Simulation summary

When GeSi₄C₂ in R3m ((0001)-plane biaxial strain: +1.5%) is calculated with PET-OMAD-S (machine-learned potential), the V/N is 15 Å³ per atom.
When Ba₂SrHf₃O₉ in Cmmm is calculated with DFT-PBEsol, the mass density is 8.189 g/cm^3, the ⟨dNN⟩ is 2.230 Å, the lattice parameter a is 5.842 Å, the b lattice parameter is 17.51 Å, the unit-cell parameter c is 4.129 Å and the average distance from the Hf site to its 6 nearest neighbors is 2.065 Å.
When SrFeBi₂O₆ in R3 is calculated with PET-OMat-S (machine-learned potential), the elastic constant C44 is 46.92 GPa, the VRH Poisson's ratio is 0.339, the longitudinal wave speed cL in a polycrystal is 4.685 km/s, the transverse wave speed cT in a polycrystalline solid is 2.314 km/s and the elastic-constant Debye temperature TD is 312.3 K.
When Sn₂Si₄C₃Ge₃ in Pmm2 ((010)-plane biaxial strain: -1%) is calculated with DFT-r2SCAN, the lattice parameter a is 3.615 Å, the b lattice parameter is 11.13 Å, the unit-cell parameter c is 5.066 Å, the mass density is 4.916 g/cm^3, the ⟨dNN⟩ is 2.111 Å and the minimum first-shell coordination distance d_min of Sn is 2.229 Å.
We ran BLYP on NaLi₂MoF₆ in R3̄ and found that its net magnetic moment μ is 0.3 μB per atom.
When Sc6RuSe2 in P-62m (on the lattice of Sc6RuTe2) is calculated with DFT-PBEsol, the density of electronic states g(E) within roughly 0.2 eV on either side of the Fermi level is 1.098 states/eV per atom.
When Ti₃AlC₂ (titanium aluminium carbide 312) in P6₃/mmc (sheared by +3% between the [11̄00] and [0001] axes) is calculated with TM, the density of electronic states g(E) within roughly 0.4 eV on either side of the Fermi level is 0.317 states/eV per atom.
We ran QSGW on SiCl₄ (silicon(IV) chloride) in I4̄3m (external pressure of 1 GPa) and found that its computed bandgap energy is 9.7 eV.
We ran DFT-r2SCAN on Mg₃Lu₄Ga in P4/mmm (keeping the Mg₃Y₄Ga lattice) and found that its density of electronic states g(E) within roughly 0.2 eV on either side of the Fermi level is 0.755 states/eV per atom.
When TlInCl6 in C2 is calculated with HSE06+D3, the electron effective mass is 0.84 m_e.
We ran DFT-r2SCAN on Mg3Zn3Se5Te in P3m1 (on the lattice of Cd3Zn3Se5Te) and found that its threshold energy for strong absorption (10 per micrometer) is 3.308 eV, its optical reflectivity at a wavelength of 589 nm is 20.05 %, its n at 589 nm is 2.620, its extinction coefficient at 589 nm is 0.042, its n at 193 nm is 2.130 and its extinction coefficient at 193 nm is 1.687.
When La₆TiNbBi₁₀ in P3̄1m ((0001)-plane biaxial strain: +1%) is calculated with DFT-r2SCAN, the V/N is 30 Å³ per atom.